Simulation summary

According to DFT (PBEsol), Al2CuNi3 (P3m1) has a K0 of 164 GPa.
At the MACE-MPA-0 (machine-learned potential) level, Au3Cu2 (R-3m) shows a K0 of 129 GPa.
At the DFT (PBEsol) level, WRu4Al3 (I4/mmm) shows a K0 of 252 GPa.
At the GFN1-xTB (tight binding) level, Pb4SSe2Te (Imma) (Imma atomic arrangement with 62% mixed pairs) shows a K0 of 100 GPa.
At the r2SCAN meta-GGA level, Pt5CuSi (P4/mmm) (on the lattice of Pt5AgSi) shows a K0 of 182 GPa.
According to DFT (PBEsol), Mg3ZnN2O (P4/mmm) has a K0 of 126 GPa.
According to MACE-MPA-0 (machine-learned potential), Cu2SrSe4 (I4_1/a) has a K0 of 43 GPa.
At the Stillinger-Weber (force field) level, Zn3STe2 (Imm2) shows a K0 of 84 GPa.
At the r2SCAN meta-GGA level, BeSc2SiN4 (I-42m) shows a K0 of 167 GPa.
At the DFT (PBEsol) level, Sb4N6O (Pnnm) shows a K0 of 57 GPa.
At the PET-MAD-S 1.6 (machine-learned potential) level, Na5H4F (R-3m) shows a K0 of 24 GPa.
According to SevenNet-0 (machine-learned potential), HgCoRhTa (I-4m2) (remark: doubtful: it relaxed to a cell whose proportions differ from the given one's by over 8%) has a K0 of 206 GPa.
According to HSE06 hybrid DFT, PbTaY (P4/nmm) has a K0 of 98 GPa.
At the DFT (PBEsol) level, Cd3MgSe3Te (P3m1) shows a K0 of 47 GPa.
At the MACE-MPA-0 (machine-learned potential) level, Ni5Pd3Mn2 (P4/mmm) shows a K0 of 148 GPa.
According to EAM (force field), Ti2Mo5 (C2/m) has a K0 of 204 GPa.
According to DFT (PBEsol), AlInO3 (R3c) has a K0 of 181 GPa.
According to PET-OMat-S (machine-learned potential), Bi2Zn2KCs (P-3m1) has a K0 of 17 GPa.
According to DFT (PBEsol), ZrCuSi (P63/mmc) has a K0 of 150 GPa.
At the PET-OMat-S (machine-learned potential) level, CdMg3GeO6 (R3m) shows a K0 of 110 GPa.
According to PET-OMat-S (machine-learned potential), HfCu2Cs2Se4 (C222) has a K0 of 27 GPa.
At the DFT (PBEsol) level, PtCo6Ni (P-6m2) shows a K0 of 246 GPa.
According to MACE-MPA-0 (machine-learned potential), Sc5AsSe4 (Immm) has a K0 of 72 GPa.
According to DFT (PBEsol), Zn4IrMn (Immm) (remark: not the ground state) has a K0 of 150 GPa.